First-principles data

GaRbCs2F6(110) (Fm-3m), 9.7 Å slab / PET-OMat-S (machine-learned potential) / γ_surf 0.3 J/m2
Ni2SrP2 (I4/mmm) / DFT (PBEsol) / D(E) averaged from about 0.2 eV below to about 0.2 eV above E_F 0.630 states/eV per atom
Ge13Si (R3) / rSCAN / theoretical width of the largest electronic gap close to E_F 0.518 eV / theoretical highest occupied to lowest unoccupied eigenvalue gap 0.518 eV
Ag3BrI2(010) (Imm2), 20.2 Å slab / PET-MAD-S 1.6 (machine-learned potential) / γ_surf 0.1 J/m2
α-magnesium sesquicarbide, substitutional Sr on the Mg site, 1 out of 16 / DD-r²SCANH / theoretical width of the largest electronic gap close to E_F 2.845 eV / theoretical highest occupied to lowest unoccupied eigenvalue gap 2.845 eV
RuMn4Hf5(110) (P4/mmm), 8.9 Å slab / DFT (PBEsol) / electron work function 4.4 eV
In3Se2(10-11) (R-3m), 3.5 Å slab / r²SCAN+D4 (remark: doubtful) / electron work function 4.1 eV
CrTi2ZrN4 (P4/mmm), neutral Zr vacancy, 32-atom cell, from the pure elements / HSE06 hybrid DFT (remark: doubtful: it includes the strain energy of another functional's geometry) / energy of formation 4.2 eV
Y3MgN(10-10) (R-3c), 5.9 Å slab / r²SCAN+D3(BJ) / γ_surf 1.4 J/m2
ordered YPt2Ge1.5Si0.5 (P-4m2), neutral Si antisite on the Pt site (site 2 of 3), 30-atom supercell, elemental reference states / r²SCAN+D3(BJ)-ATM (remark: doubtful: it includes the strain energy of another functional's geometry) / energy of formation 1.1 eV
GaAuNi2(001) (Pmma), 12.3 Å slab / r2SCAN meta-GGA / γ_surf 1.6 J/m2
AlGaSrSe4(100) (P4/nbm), 15.3 Å slab / r2SCAN meta-GGA / electron affinity (EA) 3.9 eV